Within DFT (r2SCAN), hexagonal Co3PdSb4 (P63/mmc) is found to have a shear modulus of 63 GPa and a Young's modulus of 158 GPa.
Within r2SCAN+U, monoclinic RbFeO2 (Cc) is found to have a shear modulus of 23 GPa and a Young's modulus of 61 GPa.
Within DFT (r2SCAN), CaNiMn4N4 (P21/m) is found to have a shear modulus of 51 GPa and a Young's modulus of 134 GPa.
Within r2SCAN+U, monoclinic MnFe3F10 (C2/m) is found to have a shear modulus of 34 GPa and a Young's modulus of 88 GPa.
Within DFT (r2SCAN), Sr4Y4Mn2Fe3Zr3O24 (Cc) is found to have a shear modulus of 77 GPa and a Young's modulus of 201 GPa.
hexagonal ScIr2 (P63/mmc) was studied in DFT (r2SCAN), where its shear modulus equals 82 GPa and its Young's modulus equals 221 GPa.
As4S5 (P21/m) was studied in r2SCAN+rVV10, where its shear modulus equals 9 GPa and its Young's modulus equals 21 GPa.
Within DFT (r2SCAN), tetragonal LaFe5P3 (P4mm) is found to have a shear modulus of 49 GPa and a Young's modulus of 127 GPa.
trigonal MnCu2 (P-3m1) was studied in DFT (r2SCAN), where its shear modulus equals 56 GPa and its Young's modulus equals 146 GPa.
triclinic K2Pt3TiCl12 (P-1) was studied in DFT (r2SCAN), where its shear modulus equals 5 GPa and its Young's modulus equals 14 GPa.
cubic La2Re2O7 (Fd-3m) was studied in DFT (r2SCAN), where its shear modulus equals 81 GPa and its Young's modulus equals 214 GPa.
trigonal Cs2PtF6 (P-3m1) was studied in DFT (r2SCAN), where its shear modulus equals 12 GPa and its Young's modulus equals 31 GPa.
LiMoCo2B8 (Amm2) was studied in DFT (r2SCAN), where its shear modulus equals 160 GPa and its Young's modulus equals 396 GPa.
Within DFT (r2SCAN), monoclinic K2Ba3Fe8Co2As10 (C2/m) is found to have a shear modulus of 32 GPa and a Young's modulus of 79 GPa.
Within DFT (r2SCAN), monoclinic Al3O4(OH) (Cc) is found to have a shear modulus of 101 GPa and a Young's modulus of 248 GPa.
orthorhombic Cr3CoB2 (Fmm2) (no spin) was studied in DFT (r2SCAN), where its shear modulus equals 198 GPa and its Young's modulus equals 492 GPa.
Within DFT (r2SCAN), cubic Li4Si3(BF4)4F12 (I-43m) is found to have a shear modulus of 6 GPa and a Young's modulus of 16 GPa.
Within r2SCAN+rVV10, tetragonal Sc24Ru12Cd5Zn7 (P4mm) is found to have a shear modulus of 48 GPa and a Young's modulus of 126 GPa.
CuCoO2 delafossite was studied in r2SCAN+U, where its shear modulus equals 74.4 GPa and its Young's modulus equals 199 GPa.
Within DFT (r2SCAN), tetragonal Fe6GeSi (P4/mmm) is found to have a shear modulus of 45 GPa and a Young's modulus of 124 GPa.
rhombohedral Y3Cu4 (R-3) was studied in DFT (r2SCAN), where its shear modulus equals 25 GPa and its Young's modulus equals 68 GPa.
tetragonal MnSnO4 (I41md) was studied in r2SCAN+U, where its shear modulus equals 102 GPa and its Young's modulus equals 265 GPa.
monoclinic Hf4FeC3P2 (P21/m) was studied in DFT (r2SCAN), where its shear modulus equals 147 GPa and its Young's modulus equals 352 GPa.
hexagonal Mn2GeC (P63/mmc) was studied in DFT-PBEsol, where its shear modulus equals 84 GPa and its Young's modulus equals 222 GPa.